1. AgSnTi (F-43m): rev-vdW-DF2 (remark: not the ground state) net magnetization 0.20 μ_B/atom
2. Co2Fe3 (C2/m): optB88-vdW net magnetization 2.23 μ_B/atom